{"compound": "SrFe2(SO3)4", "space_group": "P2/m, No. 10", "method": "r²SCAN+U", "computed smallest direct gap [eV]": 1.99}